We ran r²SCAN on Cu₃PtZn₄ (Pmma) and found that its imaginary part of the dielectric constant due to interband transitions at 0.5 eV is 119, its imaginary part of the dielectric constant due to interband transitions at 0.75 eV is 46, its imaginary part of the dielectric constant due to interband transitions at 1 eV is 25, its imaginary part of the dielectric constant due to interband transitions at 1.25 eV is 15, its imaginary part of the dielectric constant due to interband transitions at 1.5 eV is 11 and its imaginary part of the dielectric constant due to interband transitions at 2 eV is 7.5.
When Al₆Au₂Zn (Immm) is calculated with r²SCAN, the imaginary part of the dielectric constant due to interband transitions at 0.5 eV is 57, the imaginary part of the dielectric constant due to interband transitions at 0.75 eV is 17, the imaginary part of the dielectric constant due to interband transitions at 1 eV is 8.3, the imaginary part of the dielectric constant due to interband transitions at 1.25 eV is 5.5, the imaginary part of the dielectric constant due to interband transitions at 1.5 eV is 5.0 and the imaginary part of the dielectric constant due to interband transitions at 2 eV is 7.2.
We ran r²SCAN on Ir₇La₃Rh₂ (R-3m) and found that its imaginary part of the dielectric constant due to interband transitions at 0.5 eV is 92, its imaginary part of the dielectric constant due to interband transitions at 0.75 eV is 52, its imaginary part of the dielectric constant due to interband transitions at 1 eV is 49, its imaginary part of the dielectric constant due to interband transitions at 1.25 eV is 49, its imaginary part of the dielectric constant due to interband transitions at 1.5 eV is 49 and its imaginary part of the dielectric constant due to interband transitions at 2 eV is 34.
We ran r²SCAN on B₂LaN₂Ni₂Y (P4mm) and found that its imaginary part of the dielectric constant due to interband transitions at 0.5 eV is 30, its imaginary part of the dielectric constant due to interband transitions at 0.75 eV is 23, its imaginary part of the dielectric constant due to interband transitions at 1 eV is 15, its imaginary part of the dielectric constant due to interband transitions at 1.25 eV is 7.0, its imaginary part of the dielectric constant due to interband transitions at 1.5 eV is 5.6 and its imaginary part of the dielectric constant due to interband transitions at 2 eV is 6.8.
We ran r²SCAN on LaMg2PtGe (I4mm) and found that its imaginary part of the dielectric constant due to interband transitions at 3 eV is 11 and its imaginary part of the dielectric constant due to interband transitions at 5 eV is 7.3.
When NbTaW (Cmcm) is calculated with r²SCAN, the imaginary part of the dielectric constant due to interband transitions at 0.5 eV is 42, the imaginary part of the dielectric constant due to interband transitions at 0.75 eV is 34, the imaginary part of the dielectric constant due to interband transitions at 1 eV is 36, the imaginary part of the dielectric constant due to interband transitions at 1.25 eV is 21, the imaginary part of the dielectric constant due to interband transitions at 1.5 eV is 18 and the imaginary part of the dielectric constant due to interband transitions at 2 eV is 21.
When Bi₂FrIn (C2/c) is calculated with r²SCAN+rVV10, the imaginary part of the dielectric constant due to interband transitions at 3 eV is 14 and the imaginary part of the dielectric constant due to interband transitions at 5 eV is 6.5.
We ran r²SCAN on FeMgRh₂ (P4/mmm) and found that its imaginary part of the dielectric constant due to interband transitions at 3 eV is 15 and its imaginary part of the dielectric constant due to interband transitions at 5 eV is 5.5.
We ran r²SCAN+rVV10 on ZnSnSb2 (P-4m2) and found that its imaginary part of the dielectric constant due to interband transitions at 0.5 eV is 2.7, its imaginary part of the dielectric constant due to interband transitions at 0.75 eV is 3.3, its imaginary part of the dielectric constant due to interband transitions at 1 eV is 4.7, its imaginary part of the dielectric constant due to interband transitions at 1.25 eV is 7.5, its imaginary part of the dielectric constant due to interband transitions at 1.5 eV is 13 and its imaginary part of the dielectric constant due to interband transitions at 2 eV is 10.
We ran r²SCAN on AuCa₃Ga₃Sn₂ (P-62m) and found that its imaginary part of the dielectric constant due to interband transitions at 3 eV is 12 and its imaginary part of the dielectric constant due to interband transitions at 5 eV is 4.6.
We ran r²SCAN on Sr2Au4Zn5 (Fmmm) and found that its imaginary part of the dielectric constant due to interband transitions at 0.5 eV is 72, its imaginary part of the dielectric constant due to interband transitions at 0.75 eV is 66, its imaginary part of the dielectric constant due to interband transitions at 1 eV is 37, its imaginary part of the dielectric constant due to interband transitions at 1.25 eV is 24, its imaginary part of the dielectric constant due to interband transitions at 1.5 eV is 19 and its imaginary part of the dielectric constant due to interband transitions at 2 eV is 12.
We ran r²SCAN on Pt4GaAl (Cmcm) and found that its imaginary part of the dielectric constant due to interband transitions at 0.5 eV is 68, its imaginary part of the dielectric constant due to interband transitions at 0.75 eV is 51, its imaginary part of the dielectric constant due to interband transitions at 1 eV is 35, its imaginary part of the dielectric constant due to interband transitions at 1.25 eV is 34, its imaginary part of the dielectric constant due to interband transitions at 1.5 eV is 30 and its imaginary part of the dielectric constant due to interband transitions at 2 eV is 24.
When Al₂MgPd₉ (P4/mmm) is calculated with r²SCAN, the imaginary part of the dielectric constant due to interband transitions at 0.5 eV is 75, the imaginary part of the dielectric constant due to interband transitions at 0.75 eV is 40, the imaginary part of the dielectric constant due to interband transitions at 1 eV is 29, the imaginary part of the dielectric constant due to interband transitions at 1.25 eV is 21, the imaginary part of the dielectric constant due to interband transitions at 1.5 eV is 22 and the imaginary part of the dielectric constant due to interband transitions at 2 eV is 28.
When CsRb₂Te₂ (Cmcm) is calculated with r²SCAN+rVV10, the imaginary part of the dielectric constant due to interband transitions at 3 eV is 3.7 and the imaginary part of the dielectric constant due to interband transitions at 5 eV is 4.7.
We ran r²SCAN+rVV10 on Ba2GaAsN (P21/m) and found that its imaginary part of the dielectric constant due to interband transitions at 3 eV is 7.9 and its imaginary part of the dielectric constant due to interband transitions at 5 eV is 6.6.
We ran r²SCAN on Co₄Mn₃V (I4/mmm) and found that its imaginary part of the dielectric constant due to interband transitions at 0.5 eV is 47, its imaginary part of the dielectric constant due to interband transitions at 0.75 eV is 47, its imaginary part of the dielectric constant due to interband transitions at 1 eV is 55, its imaginary part of the dielectric constant due to interband transitions at 1.25 eV is 41, its imaginary part of the dielectric constant due to interband transitions at 1.5 eV is 35 and its imaginary part of the dielectric constant due to interband transitions at 2 eV is 32.
We ran r²SCAN on Al₄Au₄La₃ (Immm) and found that its imaginary part of the dielectric constant due to interband transitions at 0.5 eV is 59, its imaginary part of the dielectric constant due to interband transitions at 0.75 eV is 44, its imaginary part of the dielectric constant due to interband transitions at 1 eV is 36, its imaginary part of the dielectric constant due to interband transitions at 1.25 eV is 22, its imaginary part of the dielectric constant due to interband transitions at 1.5 eV is 17 and its imaginary part of the dielectric constant due to interband transitions at 2 eV is 12.
We ran r²SCAN on ZrTi2Ni (Cmcm) and found that its imaginary part of the dielectric constant due to interband transitions at 0.5 eV is 40, its imaginary part of the dielectric constant due to interband transitions at 0.75 eV is 40, its imaginary part of the dielectric constant due to interband transitions at 1 eV is 41, its imaginary part of the dielectric constant due to interband transitions at 1.25 eV is 39, its imaginary part of the dielectric constant due to interband transitions at 1.5 eV is 34 and its imaginary part of the dielectric constant due to interband transitions at 2 eV is 27.
When ZrNiRuZn (Pmmm) is calculated with r²SCAN, the imaginary part of the dielectric constant due to interband transitions at 0.5 eV is 48, the imaginary part of the dielectric constant due to interband transitions at 0.75 eV is 38, the imaginary part of the dielectric constant due to interband transitions at 1 eV is 33, the imaginary part of the dielectric constant due to interband transitions at 1.25 eV is 33, the imaginary part of the dielectric constant due to interband transitions at 1.5 eV is 31 and the imaginary part of the dielectric constant due to interband transitions at 2 eV is 37.
We ran r²SCAN on Au₂Ge₂Sr (I4/mmm) and found that its imaginary part of the dielectric constant due to interband transitions at 3 eV is 16 and its imaginary part of the dielectric constant due to interband transitions at 5 eV is 6.1.
When cubic NiP2 (Pa-3) is calculated with r²SCAN, the imaginary part of the dielectric constant due to interband transitions at 3 eV is 36 and the imaginary part of the dielectric constant due to interband transitions at 5 eV is 11.
We ran r²SCAN on AsCa₂PPt₆ (Pmmn) and found that its imaginary part of the dielectric constant due to interband transitions at 3 eV is 10 and its imaginary part of the dielectric constant due to interband transitions at 5 eV is 5.8.
We ran r²SCAN on Au₄GaZn₈ (Pmm2) and found that its imaginary part of the dielectric constant due to interband transitions at 3 eV is 12 and its imaginary part of the dielectric constant due to interband transitions at 5 eV is 4.1.
We ran r²SCAN on Ga₅Ir₄Ru (P4/mmm) and found that its imaginary part of the dielectric constant due to interband transitions at 0.5 eV is 48, its imaginary part of the dielectric constant due to interband transitions at 0.75 eV is 20, its imaginary part of the dielectric constant due to interband transitions at 1 eV is 18, its imaginary part of the dielectric constant due to interband transitions at 1.25 eV is 20, its imaginary part of the dielectric constant due to interband transitions at 1.5 eV is 19 and its imaginary part of the dielectric constant due to interband transitions at 2 eV is 15.